Computed values

| Compound | Space group | System | Method | Remark | Result |
|---|---|---|---|---|---|
| a-ZrSiO4 | - | reaction Zr-O + NH3 → Zr-NH2 + H-O of one molecule with one Zr-O bond, at one 2.24 Å bond picked as typical, with the attacked Zr bonded to 6 O, and the leaving O to 1 Si and 2 Zr at angles of 106° and 129° to the bond | transition-state theory on r2SCAN+rVV10 | not checked against measurements; a learned potential made the glass; other bonds change too; the search is unsure in glasses with a metal; the attacked bond doesn't fully break; no tunnelling or back reaction | lg r at 400 °C (reaction frequency r per bond in s⁻¹, gas uptake equilibrated at 1 bar) -14.6; lg r at 900 °C (reaction frequency r per bond in s⁻¹, gas uptake equilibrated at 1 bar) -5.9 |
| Sn-substituted InAlP2 (P-4m2, 3.12% of Al atoms replaced, dopant density 3.4×10²⁰ cm⁻³) | - | ordered alloy, periodic array of neutral dopants, at the undoped r2SCAN lattice | r²SCAN | not checked against measurements | direction-averaged linear strain of the lattice at zero stress 0.175 %; fractional change in the c lattice constant if the supercell were relaxed 0.129 %; strain ⊥ c expected on cell optimisation 0.197 %; linear lattice strain per unit dopant concentration 5.14 Å3; calculated bandgap variation arising from impurity-induced lattice strain alone 0.011 eV |
| cubic boron arsenide | F-43m | W_i, neutral, 1e20 defects/cm³ | PBEsol (partly with r2SCAN force constants) + T-matrix and Boltzmann transport | the same calculation in r2SCAN missed its lab check; from a small supercell, whose images affect the defect strongly; the force constants are rough | lattice thermal conductivity κL at 300 K with the defect modeled as a massless force-constant perturbation 92.7 W/mK |
| diamond-cubic Ge | Fd-3m | Al on Ge's site next to N on Ge's site, net spin 1 μB at charge -1 and 0 μB at charge -2 | DD-r2SCAN | one charge is never the lowest (negative U); such values missed their lab check | reorganisation energy λ for q = -1, starting at the q = -2 equilibrium geometry 0.32 eV; Huang–Rhys factor in charge state -1, starting from the geometry of charge state -2 20; effective mode energy in charge state -1, one-dimensional -1/-2 configuration coordinate 16 meV; reorganisation energy λ for q = -2, starting at the q = -1 equilibrium geometry 0.26 eV; Huang–Rhys factor in charge state -2, starting from the geometry of charge state -1 17; effective mode energy in charge state -2, one-dimensional -1/-2 configuration coordinate 15 meV |
| α-AlF3 (01-12) surface with one additional AlF3 unit on it | - | ligand transfer F* + SOCl2 → Cl* + SOFCl, which hands Cl to the added Al atom (originally bonded to 5 F), 1.92 nm² cell | ωB97M-V//r2SCAN+rVV10 | r2SCAN+rVV10 missed its lab check on barriers; a lower path may exist; the barrier may be largely the molecule's release from another site | reaction barrier with respect to the adsorbed reactant 2.65 eV; energy of the TS referenced to the separated reactants 1.05 eV; reverse activation barrier relative to the adsorbed products 2.18 eV |
| MoOCl4* dissociation to MoOCl3* + Cl* over Si-precovered, Si-terminated tetragonal MoSi2(112) (16.9 adatoms/nm²) | - | 1.24 nm² cell | harmonic transition-state theory on RPBE//rev-vdW-DF2 | the surface itself rearranges; the layer rearranges into a lower form than its reference; the layer has a lower arrangement that the search missed; the barrier may be too high, as the path starts above the reactants' lowest state; the saddle has no imaginary mode on a rigid slab; counts from the reactant's rearranged layer; the saddle is mainly another motion than the bond's breaking; may be too fast, as any rise to the separated fragments isn't counted | log10 of the forward rate constant in s⁻¹ at 200 °C 13.0; log10 of the forward rate constant in s⁻¹ at 300 °C 13.1; log10 of the forward rate constant in s⁻¹ at 400 °C 13.1 |
| monoclinic HfO2 | P21/c | Sn on Hf's site next to interstitial N, charge 0, spin 1/2, about C1 symmetry, nucleus: O with 4 Hf at 2.13 to 2.28 Å, 3.59 Å from the atom with the most spin | HSE | - | p-projected spin magnetization within the atom's PAW sphere 0.006 electrons |
| rock-salt phase of Al0.67Sc0.33N containing 8.33 at.% Zn (cation basis) and 8.33 at.% O (anion basis) | - | stress-free, one quasi-random Al28Sc16Zn4N44O4 cell | r2SCAN+rVV10 | - | effective CN of N 5.7; average bond length of N 2.096 Å; effective CN of O 4.6; average bond length of O 2.080 Å |
| mono-H-terminated diamond(100)-(2×1) with one H per dimer atom | - | etch step (*C)2(*CH)CH + H2O(g) → (*C)2CH(OH) + *CH2 (H2O breaking the C-C dimer bond), 1.01 nm² cell | HSE06-D3(BJ)//r2SCAN+rVV10 | not checked against measurements | binding energy of the reactant to the surface (negative if bound) -0.12 eV; product energy relative to the separated reactants 1.68 eV |
| a parallel bilayer of GaSe in AbbA BccB stacking | - | at -2% biaxial strain, sites lettered from the bottom, anions in capitals | rev-vdW-DF2 with spin-orbit coupling | not checked against measurements | V_top − V_bottom (mean electrostatic potential at each layer's atoms) -24.8 mV |
| cadmium selenide | F-43m | in shear on (111) along [11-2], other stresses relaxed | r²SCAN | - | shear stress based on instantaneous area at a shear strain γ of 21% 1.41 GPa; shear stress based on instantaneous area at a shear strain γ of 24.5% 1.52 GPa; shear stress based on instantaneous area at a shear strain γ of 28% 1.61 GPa; shear stress based on instantaneous area at a shear strain γ of 31.5% 1.71 GPa; shear stress based on instantaneous area at a shear strain γ of 35% 1.81 GPa; shear stress based on instantaneous area at a shear strain γ of 38.5% 1.90 GPa |
| Si3H8* → SiH3SiH2SiH2* + H* on Si-terminated C54-TiSi2(111) with preadsorbed N(CH3)2 at 3.7 nm⁻² | - | 1.36 nm² cell | harmonic transition-state theory on optB88-vdW//rev-vdW-DF2 | the same calculation in rev-vdW-DF2 missed its lab check on clean surfaces' barriers; the layer rearranges into a higher form than its reference, and a lower one may exist; an adsorbed state may be short-lived; the surface itself rearranges | 300 °C reverse rate constant per site at unit coverages, log10(k/s⁻¹) 2.3 |
| Ni2Si | Pnma | free-standing 0.74 nm thick (010) film, 4 atomic layers | r²SCAN | this method missed its lab check on elements' work functions | work function Φ 5.01 eV |
| RuH2(PF3)4/RuAl(110) with mixed Al/Ru termination | - | - | rev-vdW-DF2 | this method missed its lab check; a pose with a barely broken bond is lower; some starts fell apart, so it may be short-lived | adsorption energy ΔE_ads (exothermic negative) -1.18 eV; formation energy referenced to solid Ru and gas-phase HF, PH3 and H2 -8.91 eV |
| amorphous 1:3:6 indium-gallium-zinc oxide | - | Zn atom (bonded to 4 O; 3.90 Å from the defect) at an O vacancy with one H 2.9 Å away (charge -1; as H on metal; the missing O was bonded to 1 Ga and 3 Zn; the metals nearest to the vacant site are Zn at 1.7 Å, Ga at 1.7 Å, Zn at 1.7 Å, Zn at 2.6 Å and Zn at 2.9 Å) | LAK on r2SCAN geometries | such values missed their lab check; a learned potential made the glass; metals trap two of the electrons, and in HSE06 such forms are almost never as stable as charge +1; the sign means little, as η is near 1 | zinc-67 quadrupolar coupling C_Q 18.4 MHz |
| niobium trialuminide | I4/mmm | vacancy-mediated migration of Mo, starting from Mo on Al's site and a vacancy of Al, whose lowest pair has Mo moved to Nb's site | RPBE on r2SCAN geometries | the same calculation in r2SCAN missed its lab check; an upper bound | Ea for diffusion at constant cv 0.66 eV |